crystal; space group; theory; computed VBM–CBM gap [eV]
monoclinic RbAuAs2; #12; r2SCAN+rVV10; 0.00
cubic Rh2Sb; #225; r2SCAN; 0.00
hexagonal RbTaS3; #186; HSE06; 0.81
rhombohedral SrMg2Br6; #148; an optimally tuned hybrid with spin-orbit coupling; 7.07
rhombohedral Mg5GeSb2; #166; HSE06; 0.56
cubic LaRe4P12; #204; r2SCAN; 0.00
CrVO4-type vanadium(III) orthophosphate; -; r2SCAN+U+rVV10; 1.49
tetragonal SrRe2P2; #139; PBE; 0.00